Co62P25B13 amorphous alloy / r2SCAN (remark: a learned potential made the glass) / harmonic heat capacity (100 K): 0.220 J/(g K) / harmonic heat capacity (150 K): 0.324 J/(g K) / harmonic heat capacity (200 K): 0.391 J/(g K) / harmonic heat capacity (250 K): 0.434 J/(g K) / harmonic heat capacity (300 K): 0.462 J/(g K) / harmonic heat capacity (400 K): 0.495 J/(g K)
amorphous Fe76B13Zr11 / r2SCAN (remark: a learned potential made the glass) / harmonic heat capacity (500 K): 0.439 J/(g K) / harmonic heat capacity (600 K): 0.445 J/(g K)
amorphous 33.3La2O3-66.7PbO (mol%) / r2SCAN+rVV10 (remark: a learned potential made the glass; the cells have voids) / harmonic heat capacity (500 K): 0.276 J/(g K) / harmonic heat capacity (600 K): 0.281 J/(g K)
Ni80P20 amorphous alloy / r2SCAN (remark: a learned potential made the glass) / harmonic heat capacity (500 K): 0.451 J/(g K) / harmonic heat capacity (600 K): 0.457 J/(g K)
amorphous 83HfO2-17SiO2 (mol%) / r2SCAN+rVV10 (remark: a learned potential made the glass) / harmonic heat capacity (500 K): 0.353 J/(g K) / harmonic heat capacity (600 K): 0.367 J/(g K)
a-W50B40Ti10 / r2SCAN (remark: a learned potential made the glass) / harmonic heat capacity (100 K): 0.104 J/(g K) / harmonic heat capacity (150 K): 0.139 J/(g K) / harmonic heat capacity (200 K): 0.164 J/(g K) / harmonic heat capacity (250 K): 0.183 J/(g K) / harmonic heat capacity (300 K): 0.197 J/(g K) / harmonic heat capacity (400 K): 0.214 J/(g K)
amorphous Ge84Pb16 oxide / r2SCAN+rVV10 (remark: a learned potential made the glass) / harmonic heat capacity (500 K): 0.496 J/(g K) / harmonic heat capacity (600 K): 0.517 J/(g K)
amorphous 60.4SnO2-21.3ZnO-10.1In2O3-8.3Ga2O3 (mol%) / r2SCAN+rVV10 (remark: a learned potential made the glass) / harmonic heat capacity (500 K): 0.465 J/(g K) / harmonic heat capacity (600 K): 0.480 J/(g K)